{"formula": "hydrogen interstitial close to the amorphous HfO₂/amorphous SiO₂ interface", "case": "5.5 Å from interface 2 in a-HfO₂, bonded to 1 O for q = +2 and to 3 Hf for q = -1", "xc": "HSE06", "remark": "one site in one model; one charge is only metastable; the glass itself may hold the carrier; a charge may be bound only by the small cell; this method missed its lab check; includes rebonding", "ε_vert(+2→+1) − E_VBM(a-HfO₂) [eV]": 2.18, "lattice relaxation energy following the vertical +2 → +1 transition [eV]": 2.40, "ΔQ (+2/+1) [amu^½ Å]": 12.4}